DFT results

NiO in Fm-3m, No. 225 by r2SCAN+U => bulk modulus K 213 GPa; vs observed: bulk modulus 199 GPa (halite, static compression)
HfMoO₄ in I4₁/amd, No. 141 by r2SCAN+U => bulk modulus K 278 GPa
Cu2MgSiS4 in Pmn21 by r2SCAN+rVV10 => bulk modulus K 83 GPa
cubic perovskite KZnF₃ by r2SCAN meta-GGA => bulk modulus K 85 GPa; vs observed: bulk modulus 79.97 GPa (cubic perovskite, 295 K, adiabatic, from single-crystal elastic constants, ultrasonic pulse)
Sr3Al2P4 in C2/c by r2SCAN+rVV10 => bulk modulus K 57 GPa
Mn₇F₁₆ in C2/m, No. 12 by r2SCAN+U => bulk modulus K 80 GPa
ordered BeSn₀.₅Si₀.₅Sb₂ in I-4, No. 82 by r2SCAN meta-GGA => bulk modulus K 56 GPa
SrZrSi₂O₇ in P2₁/c, No. 14 by r2SCAN+rVV10 => bulk modulus K 111 GPa